First-principles data

N5Nb4Zr [R-3m] / PET-OMat-S (machine-learned potential) (remark: without LO-TO splitting) / ω_max(Γ): 509 cm^-1